crystal & symmetry & case & theory & remark & substitution energy [eV] \\
\hline
monoclinic aluminium niobate & C2/m, monoclinic & Mn-on-Nb substitution (MnNb), site fraction 1/6 & hybrid DFT (HSE06) & - & 6.79 \\
Ti$_{5}$Sn$_{3}$ & P6$_{3}$/mcm, hexagonal & Sc-on-Ti substitution (ScTi) (15-fold site), site fraction 1/20 & DFT (r2SCAN) & - & -0.68 \\
SrZrP$_{2}$O$_{8}$ & P$\bar{1}$, triclinic & S-on-O substitution (SO) (site 7 of 8), site fraction 1/32 & hybrid DFT (HSE06) & - & 3.68 \\
BaCa$_{2}$Au$_{2}$ & Cmc2$_{1}$, orthorhombic & Sr-on-Ba substitution (SrBa), site fraction 1/6 & r2SCAN+SOC & doubtful: it includes the strain energy of another functional's geometry & 0.02 \\
SrPSe$_{3}$ & P2$_{1}$/c, monoclinic & Te-on-Se substitution (TeSe) (site 2 of 3), site fraction 1/24 & SevenNet-0+D3(BJ) (machine-learned potential) & - & 0.44 \\
BeZnSi$_{2}$P$_{4}$ & I$\bar{4}$, tetragonal & Sb-on-Zn substitution (SbZn), site fraction 1/4 & hybrid DFT (HSE06) & doubtful: it includes the strain energy of another functional's geometry & 4.27 \\
HfAsP & P4/nmm, tetragonal & Zr-on-Hf substitution (ZrHf), site fraction 1/8 & optB88-vdW & doubtful: it includes the strain energy of another functional's geometry & -0.13 \\
Ag$_{2}$HgI$_{4}$ (silver tetraiodomercurate(II)) & I$\bar{4}$2m, tetragonal & Zn-on-Hg substitution (ZnHg), site fraction 1/8 & DFT (r2SCAN) & - & -0.99 \\